1. ZrSiO4 (I41/amd), La on Zr's site next to interstitial H, charge +2, spin 1, about C1 symmetry, nucleus: Si with 4 O at 1.60 to 1.64 Å, 1.64 Å from the atom with the most spin: DFT-HSE06 (remark: the defect's images may have set the spin's place) site spin magnetisation (Voronoi-cell integration) -0.015 electrons, s-orbital spin population in the atom's PAW sphere -0.004 electrons, net p-electron spin within the atom's projector augmented-wave sphere -0.010 electrons, d-orbital spin population in the atom's PAW sphere -0.003 electrons
2. amorphous Ga-Zn oxide (Ga:Zn = 5:1), Ga atom (bonded to 4 O; 3.28 Å from the defect) at interstitial H (charge -1; as H on metal; nearest metals Ga at 1.6 Å, Ga at 1.6 Å, Ga at 2.9 Å, Ga at 3.0 Å and Ga at 3.3 Å): LAK on r2SCAN geometries (remark: such values missed their lab check; a learned potential made the glass; usually not the lowest form at this charge) ⁷¹Ga QCC (C_Q) 9.2 MHz
3. amorphous In-Ga-Zn-O (In:Ga:Zn = 3:1:1), O atom (bonded to 4 In; 3.26 Å from the defect) at interstitial H (charge +1; as a hydroxyl; nearest metals In at 2.6 Å, Ga at 2.7 Å, In at 2.7 Å, In at 2.9 Å and In at 3.0 Å): DFT-r2SCAN (remark: not checked against measurements; a learned potential made the glass; without the cell's charged background, about 0.2 eV higher per unit of positive charge; with the core hole its sign may differ) initial-state chemical shift of the O 1s binding energy from its mean in the defect-free film 0.43 eV, O 1s binding energy shift without final-state effects, relative to the same atom in the absence of the defect 0.32 eV
4. MoP (P6̄m2), B bound to the P vacancy: DFT-r2SCAN (remark: not checked against measurements) log₁₀(N_vac/N_host) for a trapped B fraction of 0.5 at T = 100 °C -60.0, log₁₀(N_vac/N_host) for a trapped B fraction of 0.5 at T = 400 °C -33.5, log₁₀(N_vac/N_host) for a trapped B fraction of 0.5 at T = 800 °C -21.1